First-principles data

Compound  Symmetry  Case  Theory  Remark  Result
LiSc$_2$BiO$_6$  R3  R3 ordering, 12% unlike pairs  PBE0  -  theoretical energy gap 2.4 eV
NaLi$_2$AcP$_2$  P$\bar{3}$m1  +1.6% [0001] uniaxial strain  PBEsol  -  mean atomic volume 20 Å3/atom
WCo$_2$Zn  P4/mmm  -  HSE12  -  mean atomic volume 12 Å3/atom
SrAg$_2$SnS$_3$Se  P2$_1$  -  LDA  doubtful: the gap is so narrow that the bands may be crossed or inverted  theoretical energy gap 0.0 eV